[r2SCAN meta-GGA] Zn3In2Ge3N8 (Pc, No. 7): net magnetic moment = 0.00 μB/atom
[r2SCAN meta-GGA] BaTaNbO6 (P2/m, No. 10): formation energy = -3.20 eV/atom
[r2SCAN meta-GGA] Ca2RhH6 (P-3m1, No. 164): density = 3.39 g/cm³, energy above competing phases = 85 meV/atom, cohesive energy = 3.19 eV/atom, states at Fermi level = 0.22 per eV per atom
[derived from G₀W₀@r2SCAN (with r2SCAN's spin-orbit coupling added)] ilmenite-type CaPbO3: theoretical mismatch between 2.3 eV and the gap by G0W0 with spin-orbit coupling = 0.81 eV
[r2SCAN+rVV10] PtGeSe (Pmn21): formation energy = -0.58 eV/atom
[r2SCAN+rVV10] Ba3Zr2Se3S4 (I4/mmm): density = 4.78 g/cm³, cohesive energy = 5.41 eV/atom
[r2SCAN meta-GGA] CaMg2Cu2 (P4/mmm): net magnetic moment = 0.00 μB/atom
[r2SCAN meta-GGA] BiHfOF5 (P2_1/m, No. 11): net magnetic moment = 0.00 μB/atom